{"formula": "interstitial H in amorphous In-W-Zn-O with an In:W:Zn atomic ratio of 3:1:2", "case": "mean over samples", "xc": "HISS + transition-state theory with r²SCAN prefactors", "remark": "a learned potential made the glass; the activation energy is too high, to judge by measurements on In-Ga-Zn oxides", "activation energy Ea for diffusion of the defect with charge +1 between 100 and 400 °C [eV]": 1.24}
{"formula": "interstitial H in amorphous In-Ga-Zn-O with an In:Ga:Zn atomic ratio of 1:2:1", "case": "171-atom sample no. 6", "xc": "HSE06 (relaxed in HSE06) + transition-state theory with r²SCAN prefactors", "remark": "a learned potential made the glass; the activation energy is too high, to judge by measurements", "activation energy Ea for diffusion of the defect with charge +1 between 100 and 400 °C [eV]": 0.84, "log10 of the Arrhenius prefactor of the diffusivity in cm²/s for charge +1 between 100 and 400 °C": -2.5}
{"formula": "interstitial H in amorphous In-Si-O with an In/Si atomic ratio of 14/1", "case": "152-atom sample no. 3", "xc": "HSE06 (relaxed in HSE06) + transition-state theory with r²SCAN prefactors", "remark": "a learned potential made the glass; the activation energy is too high, to judge by measurements on In-Ga-Zn oxides", "activation energy Ea for diffusion of the defect with charge +1 between 100 and 400 °C [eV]": 1.25, "log10 of the Arrhenius prefactor of the diffusivity in cm²/s for charge +1 between 100 and 400 °C": -1.3}